At the r²SCAN level, an O atom (bonded to 2 In and 2 Zn at 1.92 to 2.21 Å) in amorphous InGaZnO4 of low density (5.53 g/cm³) (defect-free, quenched sample 7) (remark: such values missed their lab check; a learned potential made the glass) shows a ¹⁷O quadrupolar coupling constant C_Q of -1.05 MHz and an electric field gradient asymmetry parameter of 0.24.